Q: What does optB86b-vdW give for Sn3Ge3SiC in Pm (remark: doubtful: this method may have relaxed the cell to another structure than the given one)?
A: The calculated bandgap energy is 0.0 eV.

Task: estimate the HSEsol result for CaZrIr2 in P4/mmm.
Answer: calculated bandgap energy 0.0 eV

Q: What does GGA-PBEsol give for LuScO2 in R-3m?
A: The calculated bandgap energy is 0.0 eV.

Q: What does HSE12 give for MoPt4 in I4/m?
A: The calculated bandgap energy is 0.0 eV.